Simulation summary

rhombohedral Ag2Cr3TaS8 (R-3m, no. 166) was studied in DFT-PBEsol (remark: doubtful: the moment doesn't fit the electron count, so bands are partly filled on this k-mesh), where its N(E) within ~0.4 eV of E_F equals 0.280 states/eV per atom, its spin polarisation in the vicinity of the Fermi level equals 45.11 % and its maximum site-projected spin moment equals 2.726 μB. Within DFT-r2SCAN, the (110) surface of Sc4Rh3Cu (P4/mmm) (11.2 Å film) is found to have a work function of 3.90 eV. A substitutional phosphorus impurity at the oxygen site (P_O) (5-fold site) in monoclinic Ba2LaNbO6 (C2/m, no. 12) (1 in 24) was studied in DFT-PBEsol, where its substitutional energy equals 6.56 eV. W substituting for Zr in ZrSe3 (P21/m) (1 in 12) was studied in rVV10, where its N(E) within ~0.4 eV of E_F equals 0.193 states/eV per atom.